DFT results

Compound, Symmetry, Case, experiment, Method, Remark, Result
CaO6Os2, #162, -, -, "r2SCAN, with HSE06's ε∞", -, low-frequency dielectric constant 14.6
CuO, #131, temperature: 300, CuO (C2/c): thermal conductivity 13.5 W/(m K) (298 K), Boltzmann equation in r2SCAN+U, without scattering by spins, "isotropically averaged lattice contribution to the thermal conductivity at 300 K (DFT+U, r2SCAN functional) 56.4 W/m·K; lowest directional κ_L at 300 K (r2SCAN+U, phonon BTE) 32.45 W/m·K; lattice thermal conductivity anisotropy κ_max/κ_min at 300 K (r2SCAN+U, BTE) 2.11"
Rb2SnTe4, #14, -, -, a fit to the RPA's screening (on r2SCAN's bands), -, range-separation parameter of the model dielectric function 1.07 Å⁻¹
O5SV, #75, -, -, r2SCAN+U, -, net magnetization 0.14 μB per atom
GaOs2Ta, #225, gap: HSE06, -, "Meep, on PBEsol", -, mask's best-focus shift between two pitches 8.2 nm; contrast for dense lines and spaces on the mask 91.6 %
Au3Bi4Y3, #160, -, -, r2SCAN+rVV10, -, bulk modulus B_0 50 GPa
B2Co2Dy, #139, -, -, r²SCAN, -, "phonon-limited resistivity along the most conductive direction at 300 K 9.18 uOhm cm; resistivity anisotropy ρ_max/ρ_min 1.62; phonon-limited resistivity at 77 K from the Ziman formula (r2SCAN) 1.30 uOhm cm; phonon-limited (1/ρ)(dρ/dT) at T = 300 K from r2SCAN 0.433 % per K; electron transport lifetime τ_tr at 300 K (Drude model, r2SCAN) 20.5 fs; Drude plasma frequency calculated with r2SCAN 4.40 eV"
pyrochlore O7Pt2Y2, -, -, -, HSE06, -, calculated smallest valence-to-conduction band separation at the same k-point 3.65 eV; ρ 8.66 g/cm3; E_compound − E_competing phases -136 meV per atom
Cu2O5Ti2, #12, -, -, r2SCAN+U, -, ρ 4.73 g/cm3; E_compound − E_competing phases 28 meV per atom
KMgBi, P4/nmm, -, -, r2SCAN+rVV10, -, net magnetization 0.00 μB per atom
P5Sc4Zr, #194, -, -, isotropic Eliashberg theory in PBEsol, -, T_c (isotropic Migdal–Eliashberg) 1.2 K
InTe3Y4, #65, -, -, r2SCAN+rVV10, -, ρ 6.01 g/cm3; E_compound − E_competing phases 19 meV per atom; E_coh 4.77 eV per atom; total DOS at the Fermi energy 0.39 per eV per atom